At the DFT-PBEsol level, double perovskite InAgCs2F6 (Fm-3m) shows a bulk modulus of 47 GPa.
According to WC, tetragonal AlIn2PSb2 (I-4m2) has a volume of 29.3 Å³/atom.